Simulation summary

Formula  Symmetry  Case  Method  Remark  Result
tetragonal TaRhAu  I4mm, #107  -  MACE-MPA-0 (machine-learned potential)  -  minimum optical phonon frequency ω$_{min}$ at the Γ point (imaginary modes negative) 112.5 cm⁻¹
monoclinic Cu$_2$Al$_2$SeTe$_3$  C2, #5  -  SevenNet-0 (machine-learned potential)  -  minimum optical phonon frequency ω$_{min}$ at the Γ point (imaginary modes negative) 52.58 cm⁻¹
trigonal Cd$_5$HgSe$_3$Te$_3$  P3m1, #156  -  SevenNet-l3i5 (machine-learned potential)  -  minimum optical phonon frequency ω$_{min}$ at the Γ point (imaginary modes negative) 16.97 cm⁻¹
hexagonal PtCoAl  P6$_3$/mmc, #194  -  r2SCAN meta-GGA  doubtful  minimum optical phonon frequency ω$_{min}$ at the Γ point (imaginary modes negative) -520.5 cm⁻¹
hexagonal La$_6$CuPdAl$_6$Si$_4$  P$\bar{6}$2m, #189  -  PET-MAD-S 1.6 (machine-learned potential)  -  minimum optical phonon frequency ω$_{min}$ at the Γ point (imaginary modes negative) 67.66 cm⁻¹
triclinic BaNa$_2$GeSSe$_3$  P1, #1  -  SevenNet-l3i5+D3(BJ) (machine-learned potential)  -  minimum optical phonon frequency ω$_{min}$ at the Γ point (imaginary modes negative) 51.03 cm⁻¹
C6H2B2Cl2O4  P-1  at 4 GPa  HSE06+D3  -  minimum optical phonon frequency ω$_{min}$ at the Γ point (imaginary modes negative) 89.85 cm⁻¹
monoclinic Mg$_2$LuSbO$_6$  C2/m, #12  -  MACE-MPA-0 (machine-learned potential)  -  minimum optical phonon frequency ω$_{min}$ at the Γ point (imaginary modes negative) 54.64 cm⁻¹
trigonal Mg$_3$Cd$_3$Se$_4$Te$_2$  P3m1, #156  -  PET-OMAD-S+D3(BJ) (machine-learned potential)  -  minimum optical phonon frequency ω$_{min}$ at the Γ point (imaginary modes negative) 17.98 cm⁻¹
CaCu6Ge2  P4/mmm  -  PET-OMAD-S (machine-learned potential)  -  minimum optical phonon frequency ω$_{min}$ at the Γ point (imaginary modes negative) 31.86 cm⁻¹
tetragonal MnPt$_5$Zn$_4$  P4/mmm, #123  -  DFT (PBEsol)  -  minimum optical phonon frequency ω$_{min}$ at the Γ point (imaginary modes negative) 44.34 cm⁻¹
trigonal BaZnS$_2$O$_8$  P$\bar{3}$, #147  -  DFT (PBEsol)  -  minimum optical phonon frequency ω$_{min}$ at the Γ point (imaginary modes negative) 85.36 cm⁻¹; mean high-frequency relative permittivity 2.894; orientationally averaged refractive index in the long-wavelength limit 1.701; birefringence n$_∥$ − n$_⊥$ relative to the optic axis -0.010
Sc3Mn2Ag  P4/mmm  -  PET-OMat-S (machine-learned potential)  -  minimum optical phonon frequency ω$_{min}$ at the Γ point (imaginary modes negative) 79.32 cm⁻¹
trigonal Cr$_2$Mn$_4$Al$_3$  P$\bar{3}$m1, #164  -  PET-OMat-S (machine-learned potential)  -  minimum optical phonon frequency ω$_{min}$ at the Γ point (imaginary modes negative) 146.9 cm⁻¹
carbon dioxide-III  -  under biaxial strain of +2.25% in the (010) plane  rVV10  -  minimum optical phonon frequency ω$_{min}$ at the Γ point (imaginary modes negative) 46.59 cm⁻¹
In2LaPt  Cmcm  -  HSE06 hybrid DFT  -  minimum optical phonon frequency ω$_{min}$ at the Γ point (imaginary modes negative) 67.81 cm⁻¹
rhombohedral HfTa$_2$NbC$_3$  R3m, #160  -  PET-OMat-S (machine-learned potential)  -  minimum optical phonon frequency ω$_{min}$ at the Γ point (imaginary modes negative) 69.22 cm⁻¹
orthorhombic MnZr$_3$O  Cmcm, #63  -  DFT (PBEsol)  -  minimum optical phonon frequency ω$_{min}$ at the Γ point (imaginary modes negative) 108.2 cm⁻¹
monoclinic Na$_2$AuGaF$_6$  C2/m, #12  -  DFT (PBEsol)  -  minimum optical phonon frequency ω$_{min}$ at the Γ point (imaginary modes negative) 48.75 cm⁻¹
monoclinic ScSb$_3$Se$_4$Te$_2$  Cm, #8  -  PET-OMat-S+D3(BJ) (machine-learned potential)  -  minimum optical phonon frequency ω$_{min}$ at the Γ point (imaginary modes negative) 44.95 cm⁻¹
orthorhombic MgLa$_3$O  Pmmm, #47  -  DFT (PBEsol)  -  minimum optical phonon frequency ω$_{min}$ at the Γ point (imaginary modes negative) 70.42 cm⁻¹
cubic HfOS (hafnium oxysulfide)  P2$_1$3, #198  -3% uniaxial strain parallel to [001]  DFT (PBEsol)  -  minimum optical phonon frequency ω$_{min}$ at the Γ point (imaginary modes negative) 101.0 cm⁻¹; mean high-frequency relative permittivity 7.396; orientationally averaged refractive index in the long-wavelength limit 2.720
monoclinic TiSn$_2$S$_4$Se$_2$  Cm, #8  -  PET-MAD-S 1.6+D3(BJ) (machine-learned potential)  -  minimum optical phonon frequency ω$_{min}$ at the Γ point (imaginary modes negative) 29.90 cm⁻¹
tetragonal GdAu$_2$Ge$_2$  I4/mmm, #139  -  PET-OMat-S (machine-learned potential)  -  minimum optical phonon frequency ω$_{min}$ at the Γ point (imaginary modes negative) -33.18 cm⁻¹